First-principles data

1. low-density amorphous InGaZnO4 (5.24 g/cm³), Ga atom (bonded to 4 O; 3.58 Å from the defect) at an O vacancy holding two H (charge +2; as one H on metal and a hydroxyl; the missing O was bonded to 2 In and 1 Ga; nearest metals Ga at 1.8 Å, In at 2.3 Å, In at 2.4 Å, Ga at 3.2 Å and In at 3.4 Å): LAK on r²SCAN geometries (remark: such values missed their lab check; a learned potential made the glass) C_Q (e²qQ/h) of ⁷¹Ga 23.5 MHz